Computed values

## Sr₂ZnAl₂ in Immm
r²SCAN results
ratio of absorption cross-section to particle volume for a small sphere suspended in water at wavelengths of 400 to 700 nm: 19 μm²/μm³
ratio of absorption cross-section to particle volume for a small sphere suspended in water at wavelengths of 700 to 1350 nm: 4.1 μm²/μm³

## Ba2CuAu in Pmc21
r²SCAN results
ratio of absorption cross-section to particle volume for a small sphere suspended in water at wavelengths of 400 to 700 nm: 32 μm²/μm³
ratio of absorption cross-section to particle volume for a small sphere suspended in water at wavelengths of 700 to 1350 nm: 7.3 μm²/μm³

## YIr in Pnma
r²SCAN results
ratio of absorption cross-section to particle volume for a small sphere suspended in water at wavelengths of 400 to 700 nm: 13 μm²/μm³
ratio of absorption cross-section to particle volume for a small sphere suspended in water at wavelengths of 700 to 1350 nm: 3.8 μm²/μm³

## Ca3Ag7Al2 in R-3m
r²SCAN results
ratio of absorption cross-section to particle volume for a small sphere suspended in water at wavelengths of 400 to 700 nm: 36 μm²/μm³
ratio of absorption cross-section to particle volume for a small sphere suspended in water at wavelengths of 700 to 1350 nm: 3.2 μm²/μm³

## Pd₃PtZn in C2/c
r²SCAN results
ratio of absorption cross-section to particle volume for a small sphere suspended in water at wavelengths of 400 to 700 nm: 16 μm²/μm³
ratio of absorption cross-section to particle volume for a small sphere suspended in water at wavelengths of 700 to 1350 nm: 3.4 μm²/μm³

## ZnAl₂ in I4/mmm
r²SCAN results
ratio of absorption cross-section to particle volume for a small sphere suspended in water at wavelengths of 400 to 700 nm: 4.0 μm²/μm³
ratio of absorption cross-section to particle volume for a small sphere suspended in water at wavelengths of 700 to 1350 nm: 1.1 μm²/μm³

## Sr₂Ag₄SnGe₃ in P4̄m2
r²SCAN results
ratio of absorption cross-section to particle volume for a small sphere suspended in water at wavelengths of 400 to 700 nm: 28 μm²/μm³
ratio of absorption cross-section to particle volume for a small sphere suspended in water at wavelengths of 700 to 1350 nm: 5.2 μm²/μm³

## Mg5Tl2 in Ibam
r²SCAN results
ratio of absorption cross-section to particle volume for a small sphere suspended in water at wavelengths of 400 to 700 nm: 7.9 μm²/μm³
ratio of absorption cross-section to particle volume for a small sphere suspended in water at wavelengths of 700 to 1350 nm: 2.3 μm²/μm³

## La₂Pt₃Ga in Fmmm
r²SCAN results
ratio of absorption cross-section to particle volume for a small sphere suspended in water at wavelengths of 400 to 700 nm: 16 μm²/μm³
ratio of absorption cross-section to particle volume for a small sphere suspended in water at wavelengths of 700 to 1350 nm: 7.4 μm²/μm³

## EuCuOSe in P4/nmm
r²SCAN results
ratio of absorption cross-section to particle volume for a small sphere suspended in water at wavelengths of 400 to 700 nm: 2.8 μm²/μm³
ratio of absorption cross-section to particle volume for a small sphere suspended in water at wavelengths of 700 to 1350 nm: 8.1 μm²/μm³

## ScIn in P4/mmm
r²SCAN results
ratio of absorption cross-section to particle volume for a small sphere suspended in water at wavelengths of 400 to 700 nm: 14 μm²/μm³
ratio of absorption cross-section to particle volume for a small sphere suspended in water at wavelengths of 700 to 1350 nm: 7.4 μm²/μm³

## Mg₅CuAg₂ in Pbam
r²SCAN results
ratio of absorption cross-section to particle volume for a small sphere suspended in water at wavelengths of 400 to 700 nm: 11 μm²/μm³
ratio of absorption cross-section to particle volume for a small sphere suspended in water at wavelengths of 700 to 1350 nm: 2.2 μm²/μm³